SiGe (F-43m) at a substitutional N doping level of 8.7×10²⁰ cm⁻³ (Ge-site dopant fraction x = 3.7%), chemically ordered alloy, ordered neutral dopants, lattice constants fixed at pristine r2SCAN values, dopant site symmetry 3m, SOC neglected | LAK on r²SCAN geometries (remark: not checked against measurements; another form is close in energy, and other methods may prefer it) | mag. moment/dopant 1 Bohr magnetons | N local moment 0.07 Bohr magnetons | magnetic moment on the ligands of N 0.27 Bohr magnetons
bare Ru(0001), methoxo(methyl)bis(methylcyclopentadienyl)hafnium adsorbed on a full inhibitor layer of butanal (bound by butanal → C4H7O* + ½ H2; 3.8 per nm²), less one molecule per cell,, 1.57 nm² cell | transition-state theory on r²SCAN+rVV10 (remark: not checked against measurements; with estimated vibrations) | k$_{B}$ T² d ln k$_{des}$/dT for molecular desorption at 250 °C 1.08 eV | log10 of the pre-exponential for desorption of the adsorbed molecule without reaction, in s⁻¹, at 250 °C 18.8 | lg(k$_{des}$/s⁻¹), molecular desorption, T = 150 °C 5.9 | lg(k$_{des}$/s⁻¹), molecular desorption, T = 250 °C 8.4 | lg(k$_{des}$/s⁻¹), molecular desorption, T = 350 °C 10.0
Ge-doped monoclinic Hf$_{0.5}$Zr$_{0.5}$O$_{2}$ (P21/c) with 6.25% of cation sites substituted, epitaxially strained to the (111) plane of the polar phase at +2% biaxial strain, in its own lowest-energy orientation, single Hf$_{15}$Zr$_{15}$Ge$_{2}$O$_{64}$ SQS | HSE06 on r²SCAN+rVV10 geometries (remark: not checked against measurements) | top of the occupied states relative to that of the polar orthorhombic Pca2_1 film, anion-aligned 0.09 eV | anion-aligned conduction band edge, with the polar Pca21 film's conduction band edge as zero -0.25 eV
GaAs [F-43m], ordered alloy with Sc on 1 of 8 Ga sites, neutral Ga7ScAs8 cell of symmetry F-43m, in tension along [111], other stresses relaxed | r2SCAN | strain perpendicular to both the pulling direction and [1-10] at 14.1% axial extension -2.2 % | strain perpendicular to both the pulling direction and [1-10] at 15% axial extension -2.3 % | strain perpendicular to both the pulling direction and [1-10] at 15.6% axial extension -2.3 % | strain perpendicular to both the pulling direction and [1-10] at 16.2% axial extension -2.3 % | strain perpendicular to both the pulling direction and [1-10] at 17.5% axial extension -2.3 %
the transition state of the gas-phase insertion MoO2Br2 + SiH2 → MoO2(SiH2Br)Br, singlet path, step 2 of 2 | ωB97X-D3(BJ) | magnitude of ν$_{imag}$ 75 cm-1 | Hirshfeld fragment charge (first reactant) -0.09 e
A-type lanthanum oxide, lanthanum–oxygen divacancy (V$_{La}$–V$_{O}$), lowest formation energy configuration for each q | r2SCAN (remark: not checked against measurements) | algebraically smallest eigenvalue of P$_{ij}$, the elastic dipole tensor, in the -1 charge state with E$_{F}$ at the valence-band edge (positive if the crystal expands) 4.3 eV | intermediate principal component of the defect elastic dipole in charge state -1, Fermi energy at the valence-band maximum, positive for a defect that expands the host 5.5 eV | most positive principal value of the elastic dipole tensor for charge state -1, Fermi level pinned at the VBM (positive for an expansive defect) 6.6 eV
Cu2O(100) with 5.6 bridging OH per nm² (a model of copper's native oxide), RuO4 adsorbed, 1.43 nm² cell, gas at 10 Pa | transition-state theory on r²SCAN+rVV10 (remark: not checked against measurements; an electron probably moves on adsorption) | log10(equilibrium coverage) of the molecularly adsorbed species at 250 °C, as a fraction of sites and with reactions neglected 0.0
gas-phase reaction Al(Me-amd)Cl2 → Al(CH3NC(CH3)NCH2)Cl2 + H, Me-amd: N,N'-dimethylacetamidinate | optB88-vdW//PBE0-D3(BJ) (remark: not checked against measurements) | enthalpy of reaction at 298 K 353.0 kJ/mol
SiN* → N* + Si* on Mo(110) | harmonic transition-state theory on RPBE//rev-vdW-DF2 | log10 of the forward rate constant in s⁻¹ at 200 °C 10.2 | log10 of the forward rate constant in s⁻¹ at 300 °C 10.6 | log10 of the forward rate constant in s⁻¹ at 400 °C 11.0 | log10 k$_{b}$ (s⁻¹ per site, unit coverages) at 300 °C 6.3
amorphous SiO$_{2}$ surface with 4.1 OH groups per nm², band of the O-H stretch of hydrogen-bonded OH bonded to Si (the lower in wavenumber of 2 such; one mode per cell) at the reacting site after the step O-H* + O-Hf(C5H5)(NMe2)2* → (O)2Hf(C5H5)(NMe2)* + HNMe2 (earlier: HfCp(NMe2)3 binds at O-H and loses NMe2 as HNMe2), cell area 1.5 nm² | r²SCAN+rVV10 (remark: such values missed their lab check in r2SCAN+rVV10; one small patch, and a learned potential made the glass; the product may have lower forms; rough for a hydrogen-bonded group) | anharmonic frequency (Morse estimate) 2870 cm-1
clean (001) surface of C54-type TiSi$_{2}$, reaction HfCp(NMe2)3 → Hf(C5H5)(NMe2)2* + NMe2* (HfCp(NMe2)3 = (cyclopentadienyl)tris(dimethylamido)hafnium), 1.57 nm² supercell | r²SCAN+rVV10 (remark: this method missed its lab check on barriers; a higher saddle may lie on the way; other bonds change too; the slab has a lower form) | transition-state energy referenced to the reactants at infinite separation -2.30 eV | maximum barrier from a local minimum on the reaction path 0.09 eV
HfCo$_{2}$Si$_{2}$ [I4/mmm] | r²SCAN + spin-orbit coupling (remark: not checked against measurements) | (ρ₀λ)_a, constant mean free path 17.3 ×10⁻¹⁶ Ω m² | (ρ₀λ)_c, constant mean free path 8.60 ×10⁻¹⁶ Ω m² | product of bulk resistivity and electron mean free path, averaged over current directions, with constant mean free path 12.9 ×10⁻¹⁶ Ω m²
amorphous indium zinc oxide with an atomic In:Zn ratio of 1:2, O atom (neighbours Zn at 1.91 Å (which has 3 O), Zn at 1.92 Å (4 O), Zn at 2.05 Å (4 O), In at 2.13 Å (6 O); 2.56 Å from the defect) at an O vacancy holding one H (charge +1; as H on metal; the missing O was bonded to 2 In and 2 Zn; nearest metals Zn at 1.9 Å, In at 2.1 Å, In at 2.3 Å, Zn at 2.9 Å and Zn at 3.5 Å) | r2SCAN (remark: not checked against measurements; a learned potential made the glass; without the cell's charged background, about 0.2 eV higher per unit of positive charge; with the core hole its sign may differ) | initial-state ΔBE(O 1s) vs. the O mean in the defect-free film 0.13 eV | ΔE$_{B}$(O 1s, initial state) with respect to the same site in the defect-free cell 0.31 eV
clean (111) surface of platinum, reaction Ru(C6H6)(chd) → C12H13Ru* + H* (by C-H scission; Ru(C6H6)(chd) = (benzene)(1,3-cyclohexadiene)ruthenium), lateral cell area 1.07 nm², under 10 Pa of gas | transition-state theory on r²SCAN+rVV10 (remark: this method missed its lab check on sticking probabilities; a lower, reacted state exists; its electronic state is in doubt; the saddle may be that of another motion) | Arrhenius activation energy of the reaction from the adsorbed state at 250 °C 0.50 eV | log10 of the forward prefactor in s⁻¹ at 250 °C, with the adsorbed state as the initial state 12.7 | log10(k/s⁻¹) from the adsorbed state at 250 °C 7.9 | log10 of the reverse rate constant in s⁻¹ at 250 °C -5.8 | log10 γ (γ = reaction probability per collision) at 250 °C 0.0
superlattice of alternating (001) layers of rock-salt MgO and BeO, (m, n) = (1, 1) cation planes, stress σ = 0, SG P21, a$_{pc}$ ≤ b$_{pc}$ | r²SCAN+rVV10 (remark: not checked against measurements; the rock-salt cell is probably only metastable) | lattice parameter along the a axis 4.211 Å | b lattice parameter 4.217 Å | cell length c 4.076 Å | volume per f.u. 18.08 Å3 | maximum deviation of the cell angles from 90° 2.4 °
beta-gallium oxide, Ga-site Co (Co$_{Ga}$), charge -1, spin 3/2, on the Ga site with 6 O at a mean 2.00 Å, about Cs symmetry, nucleus: Ga with 4 O at 1.81 to 1.87 Å, 3.34 Å from the atom with the most spin, mean of 2 alike | DD-PBE0 on HSE06 geometries (remark: the isotropic part lacks core polarization) | A$_{iso}$(⁶⁹Ga) 2.47 MHz | anisotropic part (A∥ − a$_{iso}$)/2 of the ⁶⁹Ga hyperfine interaction 0.38 MHz
bare W(100), one impact of a neutral 25 eV He atom, incident along the normal, on a line that passes 1.36 Å from W at the top and 1.23 Å from W 1.5 Å below the top, slab at 0 K, depths below the host's highest atom, negative above it | r²SCAN molecular dynamics (remark: one trajectory, not a mean) | E$_{k}$(projectile) at t = 0.4 fs 24.96 eV | E$_{k}$(projectile) at t = 2.2 fs 24.87 eV | E$_{k}$(projectile) at t = 4.1 fs 24.63 eV | E$_{k}$(projectile) at t = 6 fs 23.90 eV | E$_{k}$(projectile) at t = 8 fs 21.45 eV | E$_{k}$(projectile) at t = 10 fs 19.60 eV
CuAu-ordered GaAlAs$_{2}$ [P-4m2], Al-site Cd (Cd$_{Al}$), atomically ordered alloy, each species in equilibrium with its pure elemental phase | r²SCAN with HSE06 band edges (remark: not checked against measurements) | midgap formation energy 1.21 eV | most stable charge state with the Fermi level at midgap -1 e
low-density amorphous InGaZnO$_{4}$ (5.53 g/cm³), In atom (neighbours O at 2.03, 2.05, 2.07 and 2.13 Å; nearest metal Zn at 3.11 Å; 2.36 Å from the defect) at an O vacancy (charge +2; the missing O was bonded to 2 In and 1 Ga; nearest metals In at 2.4 Å, In at 2.5 Å, Ga at 2.9 Å, Ga at 3.0 Å and Zn at 3.1 Å) | r2SCAN (remark: such values missed their lab check, which had only other elements; a learned potential made the glass) | ¹¹⁵In NMR quadrupolar coupling parameter C_Q -315 MHz | quadrupolar asymmetry parameter η$_{Q}$ 0.57
aqueous cleavage of the In-O bond of [In(OH)3-OSi(OH)3]⁻ (a cluster model of a silicate of In) by water, neat H₂O, hydrolytic route, 3 added explicit H₂O | ωB97M-V/C-PCM//B3LYP-D4 (remark: this method missed its lab check; includes the metal's uptake of water; the metal may hold too few waters; forms with a further bridge, which can be much lower, were left out) | Gibbs free energy of the reactant complex relative to the separated reactants at 25 °C -11.5 kJ/mol | G(TS) − ΣG(isolated reactants) for In–O bond cleavage at 25 °C 10.4 kJ/mol | free energy of the product complex with respect to the isolated reactants at 25 °C 7.3 kJ/mol
MgAl$_{2}$O$_{4}$ (amorphous), reaction Al-O + H2O → Al-OH + H-O of one molecule with one Al-O bond, single typical site: bond length 1.78 Å, Al under attack with 4 O neighbors, departing O with 3 Al neighbors and angles to the bond of 112° and 117° | transition-state theory on r²SCAN+rVV10 (remark: not checked against measurements; a learned potential made the glass; other bonds change too; the search is unsure in glasses with a metal; rough, as the saddle's unstable mode wasn't resolved; the attacked bond doesn't fully break; a higher saddle may lie on the way; no tunnelling or back reaction) | log10 of the reaction rate per bond in s⁻¹ at 400 °C, in equilibrium with the gas at 1 bar -6.2 | log10 of the reaction rate per bond in s⁻¹ at 900 °C, in equilibrium with the gas at 1 bar -1.6
a-Si$_{3}$N$_{4}$ with 4.3 NH$_{2}$/nm² and 4.3 NH/nm², MoCl5 adsorbed on a full inhibitor layer of acetic acid (bound by AcOH + NH2* → C2H3O2* + NH3; 4.3 per nm²), less one molecule per cell,, 1.16 nm² supercell | r²SCAN+rVV10 (remark: not checked against measurements; one patch of a glass that a learned potential made; the slab has a lower form) | molecular E$_{ads}$, negative for exothermic adsorption -1.32 eV
silicon [Fd-3m], periodically ordered alloy containing 1 Sn_Si per 16 Si lattice sites, Si$_{15}$Sn (F-43m), uncharged cell | RPBE | average lattice parameter a referred to the host unit cell 5.573 Å
carbon adsorption system on fcc iridium (100) with one adsorbed atom per cell, A = 118 Å² per surface cell | r2SCAN | mean Ir-C nearest-neighbour distance for bonds between added atoms and the substrate 2.13 Å
GaMe3 adsorbed on bare monoclinic ZrO2(-111), coverage 0.75 per nm², intact | r²SCAN+rVV10 (remark: not checked against measurements) | adsorption energy (negative if bound) -1.57 eV
the gas-phase reaction LaCl → La + Cl | a collision-limit estimate on ωB97M(2)//PBE0-D3(BJ) (remark: not checked against measurements; a ground state's spin is unsure; spin-orbit coupling is treated only roughly) | upper-bound log10 k(p→∞) at 200 °C, with k in s⁻¹ -40.0 | upper-bound log10 k(p→∞) at 300 °C, with k in s⁻¹ -30.5 | upper-bound log10 k(p→∞) at 400 °C, with k in s⁻¹ -23.8
TiN [Fm-3m], step along [011] on the (100) surface, unreconstructed, one layer high, from the vicinal (5 -1 1) surface with terraces 7.4 Å wide, second lowest-energy edge termination in PBEsol at midway chemical potentials, whose least coordinated atom is Ti with 3 neighbours, with 0.5 fewer N atoms per period than the crystal and its terraces would have | PBEsol (remark: the same calculation in r2SCAN+rVV10 missed its lab check) | step formation energy per period at chemical potentials midway between the elemental limits 1390 meV | step energy per unit length at chemical potentials midway between the pure-element limits 466.8 meV/Å | titanium-rich step-edge formation energy per repeat (μ_Ti at its pure-element value) 418 meV | nitrogen-rich step-edge formation energy per repeat (μ_N at its pure-element value) 2362 meV
aluminum nitride, Al-site Na (Na$_{Al}$), direction-averaged, q = -2, n$_{def}$ = 1e20 cm⁻³, carrier-phonon scattering not included | HSE06 (partly with r²SCAN force constants) + T-matrix and Boltzmann transport (remark: the same calculation in r2SCAN missed its lab check on dopants that give free carriers; the defect's scattering is probably a little low) | lattice thermal conductivity at 300 K with defect scattering from force-constant changes only 169 W m-1 K-1
the gas-phase reaction SiF2(CH3)2 → SiF2CH3 + CH3 | ωB97M-V//PBE0-D3(BJ) | enthalpy of reaction at 298 K 417.3 kJ/mol
amorphous phase of In-Ga-Zn-O with 5:1:3 cation stoichiometry, O atom (bonded to 2 In and 2 Zn; 3.12 Å from the defect) at interstitial H (charge +1; as a hydroxyl; nearest metals In at 2.5 Å, In at 2.7 Å, Zn at 2.8 Å, In at 2.9 Å and In at 3.0 Å) | HSE06 on r²SCAN geometries (remark: such values missed their lab check; a learned potential made the glass; the sign means little, as η is near 1) | ¹⁷O C_Q 3.33 MHz
the reaction Co(Cp)* → Co(cyclo[CCHCHCHCH])* + H* on Co/Si-terminated CoSi(100) | harmonic transition-state theory on RPBE//rev-vdW-DF2 | log10 of the forward rate constant in s⁻¹ at 200 °C 2.7 | log10 of the forward rate constant in s⁻¹ at 300 °C 4.4 | log10 of the forward rate constant in s⁻¹ at 400 °C 5.6 | log10 k$_{b}$ (s⁻¹ per site, unit coverages) at 300 °C 10.7
vapor-phase elimination of atomic F from IrF$_{3}$Cl to give IrF$_{2}$Cl | PBE0-D3(BJ)//ωB97X-D3(BJ) (remark: not checked against measurements) | bond dissociation energy D_0 3.48 eV